| Formula | Case | Theory | Remark | Result |
|---|---|---|---|---|
| AlH(N(CH3)3) adsorbed on Mo(110) | - | optB88-vdW//rev-vdW-DF2 | the same calculation in rev-vdW-DF2 missed its lab check | ΔEf [Al(s), CH4(g), NH3(g), H2(g) reference] 0.04 eV |
| amorphous indium zinc oxide (1:1 In:Zn) with one O replaced by N | fourfold oxygen site, In–O bonds of 2.10, 2.14, 2.17 and 2.18 Å before substitution, εF at the CBM, ½N2 and ½O2 as references | DD-PBE0 | a learned potential made the glass; not checked against measurements, and a related check on crystals missed; one site in one model | defect formation energy E^f[X^q] for q = +1 5.29 eV; defect formation energy E^f[X^q] for q = -1 3.78 eV |
| SiCl3 on Co/Si-terminated CoSi2(110) | - | RPBE//rev-vdW-DF2 | the same calculation in rev-vdW-DF2 missed its lab check | formation energy relative to HCl(g), SiH4(g) and H2(g) -2.31 eV |
| CHC adsorbed on Ni/Si-terminated NiSi(111) precovered with 13.0 Si per nm² | 1.16 nm² cell | RPBE//rev-vdW-DF2 | the same calculation in rev-vdW-DF2 missed its lab check on clean surfaces | formation energy relative to CH4(g) and H2(g) 3.68 eV; weakening of adsorption relative to the clean surface (positive if weaker) 0.04 eV |
| O vacancy near where SiO2 meets the (1-100) face of 4H-SiC | 5.5 Å into the amorphous SiO2 from interface 2, at a site bonded to 2 Si, Fermi level at the VBM of 4H-SiC, against O2 molecules | hybrid DFT (HSE06) | one site in one model; not checked against measurements | E^f (q = +2) 4.35 eV; E^f (q = +1) 5.46 eV; E^f (q = 0) 5.40 eV |
| oxygen interstitial defect in a-In-Ga-O, In/Ga = 1/1 | at a site where it rests at charge 0 as a peroxide ion, with O bonded to Ga at 1.92 Å, Ga at 2.08 Å, In at 2.56 Å, and O bonded to Ga at 2.07 Å, In at 2.12 Å, Fermi level at the conduction band minimum, against ½O2 | DD-PBE0 | a learned potential made the glass; not checked against measurements, and a related check on crystals missed; one site in one model | defect formation energy E^f[X^q] for q = 0 1.19 eV; defect formation energy E^f[X^q] for q = -2 -1.03 eV |
| cyclo-C(CHCH)CHCHCHCH adsorbed on Ru(10-11) | - | r2SCAN+rVV10//rev-vdW-DF2 | the same calculation in rev-vdW-DF2 missed its lab check | formation energy relative to CH4(g) and H2(g) 5.60 eV |
| Mo((CH3)3CNH)(NH) adsorbed on Mo/N-terminated β-Mo2N(001) | - | r2SCAN+rVV10//rev-vdW-DF2 | the same calculation in rev-vdW-DF2 missed its lab check | ΔEf [Mo(s), CH4(g), NH3(g), H2(g) reference] 1.54 eV |